| Formula | Case | Functional | Remark | Transition-state energy relative to the separately adsorbed reactants [eV] |
|---|---|---|---|---|
| reaction MoF6* + Si* → MoF5* + SiF* on Mo(110) precovered with 10.7 Si per nm² | 1.12 nm² surface supercell | RPBE//rev-vdW-DF2 | the surface itself rearranges; an adsorbed state may be short-lived; only an estimate, as no saddle converged; further bonds break past the saddle | 0.51 |
| Rh(CH2CHCH2) + O → Rh(CH2CHCH) + OH reaction with all species adsorbed on Rh(211) | - | rev-vdW-DF2 | this method missed its lab check | 1.24 |
| *Al(CH3CH(CH2)CH3)3 + *IrCl(CO)3 → *Al(CH3CH(CH2)CH3)3Cl + *Ir(CO)3 step over the Al–Ir-terminated IrAl (110) facet | - | rev-vdW-DF2 | this method missed its lab check; only an estimate, as no saddle converged | 0.25 |
| formation of Ir(CO)3* and HCl* from IrCl(CO)3* and H* on the Si-terminated (011) facet of IrSi (unit cell with b < a < c) | - | r2SCAN+rVV10//rev-vdW-DF2 | the same calculation in rev-vdW-DF2 missed its lab check; the barrier may be too low, as DFT didn't follow the whole path; a much lower path may exist | 1.56 |
| CH2C(O)CHC(CH)O + O → CH2C(O)CHC(C)O + OH reaction with all species adsorbed on Ru(10-11) | - | r2SCAN+rVV10//rev-vdW-DF2 | the same calculation in rev-vdW-DF2 missed its lab check | 1.66 |
| the reaction Al(N(CH3)2)3* + TaBr5* → Al(N(CH3)2)3Br* + TaBr4* on Al-terminated Al3Ta(110) | - | rev-vdW-DF2 | this method missed its lab check | 1.13 |
| c-[CH(O)CHCHCHCHCH]* + O* → c-[CCHCH(O)CHCHCH]* + OH* on Ir(211) | - | optB88-vdW//rev-vdW-DF2 | the same calculation in rev-vdW-DF2 missed its lab check | 1.59 |
| surface step NH* + O* → OH* + N* over Al-terminated RuAl(100) | - | r2SCAN+rVV10//rev-vdW-DF2 | the same calculation in rev-vdW-DF2 missed its lab check; a lower minimum lies just before the saddle | 0.62 |
| reaction SiF* + H* → HF* + Si* on Mo/Si-terminated tetragonal MoSi2(110) | - | r2SCAN+rVV10//rev-vdW-DF2 | the same calculation in rev-vdW-DF2 missed its lab check; a lower path, on which other bonds change too, may exist | 2.24 |
| surface step H2* + Cl* → HCl* + H* over Si-terminated TaSi2(10-12) | - | RPBE//rev-vdW-DF2 | - | 1.10 |
| CH2C(O)CHNCH + O → CH2C(O)CHNC + OH reaction with all species adsorbed on Cu(111) | - | r2SCAN+rVV10//rev-vdW-DF2 | the same calculation in rev-vdW-DF2 missed its lab check | 0.41 |
| reaction Ti(N(CH3)2)4* + H* → Ti(N(CH3)2)3* + HN(CH3)2* on Si-terminated C49-TiSi2(021) (axes a < c < b) | - | r2SCAN+rVV10//rev-vdW-DF2 | the same calculation in rev-vdW-DF2 missed its lab check; the saddle is only one stage's, and another may be higher; DFT didn't follow the whole path | 0.97 |
| the reaction H2* + O* → OH* + H* on Si-terminated tetragonal WSi2(112) | - | r2SCAN+rVV10//rev-vdW-DF2 | the same calculation in rev-vdW-DF2 missed its lab check; the surface itself rearranges | 0.71 |
| H* + Ti(CH3)Br3* → CH4* + TiBr3* on Al-terminated Al3Ti(110) | - | optB88-vdW//rev-vdW-DF2 | the same calculation in rev-vdW-DF2 missed its lab check | 0.94 |
| the reaction Co(tmeda)Cl* + Al(CH3)3Cl* → Co(tmeda)(CH3)Cl* + Al(CH3)2Cl* on Al/Co-terminated CoAl(110) | tmeda: tetramethylethylenediamine | RPBE//rev-vdW-DF2 | a lower minimum lies just before the saddle; only an estimate, as no saddle converged | 1.26 |
| surface reaction MoCl4(ads) + H(ads) → MoCl3(ads) + HCl(ads) on Mo/N-terminated β-Mo2N(001) | - | optB88-vdW//rev-vdW-DF2 | the same calculation in rev-vdW-DF2 missed its lab check; only an estimate, as no saddle converged | 2.75 |
| reaction Sc(N(CH3)2)* + H* → Sc* + HN(CH3)2* on Al/Sc-terminated Al3Sc(111) | - | r2SCAN+rVV10//rev-vdW-DF2 | the same calculation in rev-vdW-DF2 missed its lab check; the saddle is only one stage's, and another may be higher; DFT didn't follow the whole path | 1.31 |
| the reaction Co(Cp)* + H* → Co* + CpH* on Co/Si-terminated CoSi(100) | - | RPBE//rev-vdW-DF2 | the saddle is only one stage's, and another may be higher; DFT didn't follow the whole path | 3.12 |
| CHC + O → C2 + OH reaction with all species adsorbed on Co(0001) | - | rev-vdW-DF2 | this method missed its lab check | 1.54 |
| formation of 2 OH* from H2O* and O* on the Si-terminated (110) facet of Mo3Si | - | optB88-vdW//rev-vdW-DF2 | the same calculation in rev-vdW-DF2 missed its lab check; a lower minimum lies just before the saddle; the top lies below the separated reactants or products | -0.18 |
| TiI4* + H* -> TiI3* + HI* on N/Ti-terminated TiN (100) | - | rev-vdW-DF2 | this method missed its lab check; an adsorbed state has a lower form, perhaps behind a barrier; a lower path, on which other bonds change too, may exist; DFT didn't follow the whole path | 0.31 |